{"formula": "Al₂SiO₅ glass", "case": "reaction Al-O + HCl → Al-Cl + H-O of one molecule with one Al-O bond, a single typical 1.91 Å bond between the attacked Al (bound to 6 O) and the leaving O (bound to 3 Al, angles to the bond 95° and 164°)", "xc": "r2SCAN on r2SCAN+rVV10 geometries", "remark": "the same calculation in r2SCAN+rVV10 missed its lab check on reaction energies; a learned potential made the glass; other bonds change too; the search is unsure in glasses with a metal; the molecule falls apart with no barrier", "reaction energy ΔE referenced to the isolated molecule and the bare glass, negative if favorable [eV]": 1.24}
{"formula": "elementary step HCOO* + * → HCO* + O* on Rh(100)", "xc": "r2SCAN+rVV10//rev-vdW-DF2", "remark": "not checked against measurements", "reaction energy relative to isolated adsorbed species, without coadsorbate interactions [eV]": -0.17}